First-principles data

formula  space group  system  functional  result
orthorhombic Zr₂LaNaO₆  Pmma  Pmma order with 67% unlike pairs  MACE-MPA-0 (machine-learned potential)  ω_max(Γ) of the simulation cell 744.8 cm⁻¹; relative energy vs. Imm2 ordering -2.852 meV/atom
CdO  -  2D form, on the lattice of SnO  GGA-PBE  ω_max(Γ) of the simulation cell 432.0 cm⁻¹
tetragonal Bi₃Eu  P4/mmm  -  r²SCAN  ω_max(Γ) of the simulation cell 94.74 cm⁻¹; maximum spin magnetic moment on a single atom 6.888 Bohr magnetons
rhombohedral NiO  R3̄m  +3.6% shear strain between [11-20] and [1-100]  rigid-ion Morse (force field)  ω_max(Γ) of the simulation cell 723.6 cm⁻¹; elastic strain energy 4.319 meV/atom; shear stress σ_s 4.181 GPa
tetragonal SnHfSrBaO₆  P4/n  -  GGA-PBE  ω_max(Γ) of the simulation cell 763.3 cm⁻¹; relative energy vs. I4̄ ordering -1.239 meV/atom
tetragonal CrWO₆  P4cc  -  PET-OMAD-S (machine-learned potential)  ω_max(Γ) of the simulation cell 1077 cm⁻¹
HgBi2  Fmmm  -  MACE-MPA-0 (machine-learned potential)  ω_max(Γ) of the simulation cell 90.86 cm⁻¹
cubic NbKO₃  Pm3̄m  at 6 GPa  PET-OMAD-S (machine-learned potential)  ω_max(Γ) of the simulation cell 907.3 cm⁻¹
Zr3HfO8  C2/c  -  SevenNet-l3i5 (machine-learned potential)  ω_max(Γ) of the simulation cell 689.8 cm⁻¹; relative energy vs. P4̄m2 ordering -1.336 meV/atom
rhombohedral Bi  R3̄m  -  PET-MAD-S 1.6 (machine-learned potential)  ω_max(Γ) of the simulation cell 109.0 cm⁻¹
MnZnS2  Cm  -0.5% biaxial strain in the (001) plane  GGA-PBE  ω_max(Γ) of the simulation cell 318.7 cm⁻¹; maximum spin magnetic moment on a single atom 3.881 Bohr magnetons; elastic strain energy 0.341 meV/atom; average in-plane stress (tensile positive) -0.535 GPa
GeHfO4  P-3m1  P3m1 order with 38% unlike pairs  SevenNet-0 (machine-learned potential)  ω_max(Γ) of the simulation cell 1033 cm⁻¹; relative energy vs. P6̄m2 ordering 73.53 meV/atom
ZrTaF6  Fm-3m  -  MACE-MPA-0 (machine-learned potential)  ω_max(Γ) of the simulation cell 367.2 cm⁻¹
cubic Ga₃La  Pm3̄m  -  LDA+U  ω_max(Γ) of the simulation cell 183.9 cm⁻¹; polycrystalline Poisson's ratio ν (Hill average) 0.279; longitudinal sound speed in the polycrystalline material 4.202 km/s; speed of sound (shear waves, polycrystal) 2.325 km/s; Debye temperature derived from elastic moduli 281.2 K
orthorhombic ZrO₂  Ccce  on the lattice of TiO2  GGA-PBEsol  ω_max(Γ) of the simulation cell 832.4 cm⁻¹
chloromagnesite (MgCl₂)  -  -  rVV10  ω_max(Γ) of the simulation cell 347.6 cm⁻¹
TiCo  Pm-3m  -  PET-OMat-S (machine-learned potential)  ω_max(Γ) of the simulation cell 263.7 cm⁻¹